Computed values

When NaBiHf2O6 (R3) (+3% uniaxial strain along [11-20], other dimensions held) is calculated with DFT-HSE06, the computed band gap is 4.57 eV.
When SrMgPtGe$_{2}$ (I$\bar{4}$m2, No. 119) (biaxially strained by +2.25% in the (001) plane) is calculated with HSE12, the computed band gap is 0.00 eV.
As measured, ZnGeAs2 (I-42d) has a band gap of 1.15 eV. We ran HISS on ZnGeAs$_{2}$ (R3m, No. 160) and found that its computed band gap is 0.00 eV.
Measurements on BaTiO3 (P4mm) find a band gap of 3.3 eV (n-type). We ran DFT-HSE06 on BaTiO3 (Amm2) (+0.75% shear strain between [001] and [010]) and found that its computed band gap is 3.72 eV.
We ran SCAN on RbHgGaF6 (P312) and found that its computed band gap is 3.63 eV.
As measured, MgSe (zincblende, F-43m) at ambient pressure has a band gap of 4.0 eV. When zinc blende MgSe (P = 1.5 GPa) is calculated with DFT-r2SCAN, the computed band gap is 3.47 eV.
We ran r²SCAN0+SOC on HfTiN$_{2}$O (I4mm, No. 107) and found that its computed band gap is 3.12 eV.
We ran PBEsol+DMFT on Zr4RuRh (P4/mmm) and found that its computed band gap is 0.00 eV.
When Cs$_{2}$SrMg$_{2}$S$_{4}$ (C2/m, No. 12) (biaxially strained by -0.8% in the (001) plane) is calculated with DFT-r2SCAN, the computed band gap is 3.35 eV.
We ran TASK on ordered Sn$_{0.5}$Ge$_{0.5}$O$_{2}$ (Pmmm, No. 47) (uniaxially strained by +4.5% along [100]) and found that its computed band gap is 2.03 eV.
When Ba2NH (P-3m1) is calculated with DD-r²SCANH, the computed band gap is 2.64 eV.
When Mg$_{2}$Hg$_{2}$TeSe$_{3}$ (Cm, No. 8) is calculated with r²SCANh, the computed band gap is 1.22 eV.
When Al$_{4}$NP$_{2}$Bi (P$\bar{4}$m2, No. 115) is calculated with LAK, the computed band gap is 0.00 eV.
When In$_{4}$Al$_{3}$P$_{4}$Sb$_{3}$ (R3m, No. 160) is calculated with DFT-HSE06, the computed band gap is 0.27 eV.
When unstrained BaCu2S2 (phase not stated) is measured, the band gap is 2.3 eV. We ran DFT-r2SCAN on BaCu$_{2}$S$_{2}$ (I4$_{1}$/amd, No. 141) (biaxially strained by -3% in the (001) plane) and found that its computed band gap is 1.73 eV.
When TiPd$_{2}$ (I4/mmm, No. 139) (uniaxially strained by +1% along [100]) is calculated with DFT-HSE06, the computed band gap is 0.00 eV.
We ran DFT-HSE06 on BaSr2ZnTe4 (P2/m) and found that its computed band gap is 1.21 eV.
When AgPbTeF (P4/nmm, No. 129) (P = 6 GPa) is calculated with HSE12s, the computed band gap is 1.30 eV.
We ran HSE06+D3 on TeSe$_{2}$ (R$\bar{3}$m, No. 166) (uniaxially strained by +1.5% along [1$\bar{1}$00]) and found that its computed band gap is 0.40 eV.
When In$_{3}$AsS$_{3}$ (Cm, No. 8) (uniaxially strained by +1.5% along [001]) is calculated with MS-PBEl, the computed band gap is 0.55 eV.
When ScIrCoIn (F-43m) is calculated with DFT-HSE06, the computed band gap is 0.00 eV.
Experimentally, MgGeP2 (sphalerite, F-43m) has a band gap of 2.0 eV. We ran M11 on chalcopyrite MgGeP$_{2}$ and found that its computed band gap is 5.95 eV.
We ran DFT-HSE06 on CsK$_{3}$H$_{4}$O$_{4}$ (P1, No. 1) and found that its computed band gap is 5.39 eV.
We ran DFT-r2SCAN on BaSr$_{3}$Ag$_{4}$Se$_{6}$ (Cm, No. 8) and found that its computed band gap is 1.40 eV.
When RhPt$_{2}$Zn (P4/mmm, No. 123) is calculated with optB88-vdW, the computed band gap is 0.00 eV.
When SiH3Br (Cmc21) is calculated with PBE0, the computed band gap is 6.83 eV.
We ran DSH on K$_{2}$PdS$_{2}$ (Cmc2$_{1}$, No. 36) and found that its computed band gap is 3.31 eV.
When SrRhO6I (P312) is calculated with DFT-HSE06, the computed band gap is 3.62 eV.
When K$_{2}$AuBr$_{2}$Cl$_{2}$ (Cmmm, No. 65) is calculated with HISS+SOC, the computed band gap is 0.00 eV.
We ran DFT-HSE06 on Pb$_{4}$Zn$_{2}$S$_{3}$Se$_{3}$ (C2/m, No. 12) and found that its computed band gap is 0.41 eV.
When GaAlAsBi (P3m1, No. 156) is calculated with HISS, the computed band gap is 0.00 eV.
When Cs$_{3}$Ag$_{2}$Cl (P4/mmm, No. 123) is calculated with SCAN0, the computed band gap is 1.23 eV.